Task: estimate the DFT (r2SCAN) result for intermetallic CoCu2Al8 (C2/m).
Answer: cell volume per atom 15 Å³/atom